Computed values

1. PbRh2TiO6 in C2/m: DFT (r2SCAN) modulus of elasticity in shear 40 GPa, Young's modulus E 107 GPa
2. In2Te in P-3m1: r2SCAN+rVV10 B0 25 GPa
3. double perovskite Ca2MgIrO6: DFT (r2SCAN) average volume per atom 11.4 Å3/atom
4. scandium disilicide in Cmcm: DFT (r2SCAN) formation enthalpy -0.51 eV/atom
5. Sc2GeS5 in P-1, (010) surface: DFT (r2SCAN) γ_surf 0.41 J/m2
6. AgBiTi2O6 in R3: DFT (r2SCAN) density 7.07 g/cm³, formation energy with respect to competing phases 52 meV/atom, atomization energy per atom 5.45 eV/atom
7. RhPdAl2 in Fm-3m, wavelength: 633, thickness: 10: DFT (PBEsol) spectrally averaged (400–700 nm) volume-normalised absorption of a small nanosphere in water 26.2 μm² per μm³, spectrally averaged (700–1350 nm) volume-normalised absorption of a small nanosphere in water 7.7 μm² per μm³, avg. imaginary dielectric constant from band-to-band transitions (800–2500 nm) 9.7
8. MgNiO2 in P4/mmm, temperature: 300, grain: 20: r2SCAN+U (remark: without scattering by spins) maximum directional κL at room temperature from the r2SCAN+U phonon Boltzmann transport equation 46.89 W m-1 K-1, orientation-averaged κph at room temperature with all elements monoisotopic (Boltzmann transport, r2SCAN with a Hubbard U correction) 48.12 W m-1 K-1, κL along a at room temperature (BTE, r2SCAN+U) 46.89 W m-1 K-1, lattice thermal conductivity along the b axis at room temperature (BTE, r2SCAN+U) 46.89 W m-1 K-1, phonon thermal conductivity in the c direction at room temperature from the BTE with r2SCAN+U force constants 42.72 W m-1 K-1